Simulation summary

At the LAK level, CrSn2O6 in P42/mnm shows a magnetic moment of 0.2 μB/atom.
According to r²SCAN, Au4MnGa in Cmmm has a magnetic moment of 0.7 μB/atom.
At the r²SCAN+rVV10 level, Co3Pt2Fe3 in R-3m shows a magnetic moment of 2.0 μB/atom.
At the PBEsol level, V2AgO6 in P-1 shows a magnetic moment of 0.1 μB/atom.
According to PBEsol, Ir2RhCo4Ni in P4/mmm has a magnetic moment of 0.6 μB/atom.
According to AM05, CrGa in Pm-3m (+0.8% uniaxial strain along [111]) has a magnetic moment of 0.0 μB/atom.
According to HISS, MnNi2Al4 in R-3m has a magnetic moment of 0.5 μB/atom.
At the r²SCAN level, KYFeCl6 in P312 shows a magnetic moment of 0.4 μB/atom.